1. Fe3Al2Ge (P63/mmc): r2SCAN+rVV10 bulk modulus K 147 GPa
2. CaTlBr3 (Pnma): HSE06 computed minimum direct band gap 4.89 eV
3. Y2AgHg (Fm-3m): r²SCAN calculated density 8.20 g/cc, energy relative to competing phases -1 meV atom⁻¹, E_coh 3.36 eV per atom, Fermi-level density of states 0.75 per eV per atom
4. B2 CdSr, no spin: r²SCAN formation enthalpy -0.34 eV per atom
5. LiLaC2N4 (P21/m): the study of doping limits (r2SCAN, against HSE06's band edges) n-type doping limit (E_CBM − E_F) 0.38 eV, E_pin(p-type) − E_VBM 1.90 eV
6. Sn4RhBa (Cmcm): r2SCAN+rVV10 calculated density 7.74 g/cc, energy relative to competing phases 31 meV atom⁻¹, E_coh 4.20 eV per atom, Fermi-level density of states 0.40 per eV per atom
7. Ca3PtAs2 (Pnma): HSE06 computed bandgap 0.39 eV
8. AuSrBaSi3 (Fmmm), V_Au[0] center, Au-rich: r²SCAN energy of formation 2.24 eV